First-principles data

- a-InGaZnO4 (cooling rate 3 K/ps), O atom (bonded to 3 In and 1 Ga; to 2 In and 1 Ga without the defect; 2.46 Å from the defect) at an O vacancy holding one H (charge -1; as H on metal; the missing O was bonded to 2 In and 1 Ga; nearest metals Ga at 1.5 Å, In at 1.8 Å, In at 2.3 Å, Zn at 3.1 Å and Zn at 3.2 Å): LAK on r2SCAN geometries (remark: such values missed their lab check; a learned potential made the glass; it may ionize in a larger cell; metals trap two of the electrons, and in HSE06 such forms are almost never as stable as charge +1) NQCC C_Q for ¹⁷O 3.50 MHz
- encounter complex in the gas-phase protolytic reaction of WOCl4 with HCOOH yielding WO(HCOO)Cl3 and HCl, S = 0: r2SCAN-D4//ωB97X-D3(BJ) (remark: not checked against measurements) H(298 K) − ΣH(free reactants, 298 K) -68.3 kJ mol⁻¹
- gas-phase abstraction pathway from SiH4 + OH to SiH3 + H2O: ωB97X-D3(BJ) new O–H bond length in the second product 0.96 Å, O-H Mayer BO (bond formed, product 2) 1.00, charge on the oxygen centre in the second product by Hirshfeld partitioning -0.33 e
- amorphous hydrogenated silicon carbide (a-SiC:H) containing 42 at.% hydrogen (Si40C44H60 model), one HCl molecule, at the minimum-energy site of one simulation cell, centre 2.25 Å from the closest atom of the guest-free glass, closest contact H···C = 1.79 Å: r2SCAN on r2SCAN+rVV10 geometries (remark: not checked against measurements; the glass is a bond-switching model; for the intact gas, which may also react with the glass) solution energy E_sol (gas-phase reference, negative = bound) 0.13 eV
- W at the coincidence interface of Ru(0001) with β-Si3N4(0001), one solute atom per 1.58 nm², matched at 25:3 surface cells, rotated by 30°, Si3N4 strained by 2.6% and 2.6%: DFT-r2SCAN (remark: this method missed its lab check; an idealized interface, with no sites tried inside the Si3N4; may not be fully relaxed; includes a transfer of charge that parted faces wouldn't have) ΔW_sep per solute atom (Rice-Wang), solute on the Si3N4 fracture surface, negative for embrittlement 3.01 eV, W_sep(segregated) − W_sep(clean) per unit area, solute on the Si3N4 fracture surface 0.30 J m-2
- isolated neutral H–Zn atom pair, zero of energy at infinitely separated atoms, lowest electronic state obtained: scalar-relativistic PBE0 (remark: not checked against measurements) potential energy of interaction with the atoms 0.25 Å apart 407.2 eV, potential energy of interaction with the atoms 0.3 Å apart 261.9 eV, potential energy of interaction with the atoms 0.35 Å apart 175.0 eV, potential energy of interaction with the atoms 0.4 Å apart 121.2 eV, potential energy of interaction with the atoms 0.45 Å apart 86.59 eV, potential energy of interaction with the atoms 0.5 Å apart 63.57 eV
- uncovered GaAs(110) surface, reaction SiMe3(NMe2) → SiMe3* + NMe2* (dissociative adsorption), surface supercell of 1.35 nm²: rev-vdW-DF2//r2SCAN+rVV10 (remark: r2SCAN+rVV10 missed its lab check on barriers) barrier height referenced to the adsorbed state 1.27 eV, transition-state energy relative to the separated reactants 0.46 eV, Ea,rev 0.82 eV, overall activation energy, largest rise from any state to a later one 1.27 eV
- gas-phase ion-pair process e⁻ + W(OH)3 → W(OH)2⁺ + OH⁻ + e⁻: B2GP-PLYP-D3(BJ)//ωB97X-D3(BJ) (remark: not checked against measurements; a ground state's spin is unsure) thermochemical threshold Eth(0 K) 9.48 eV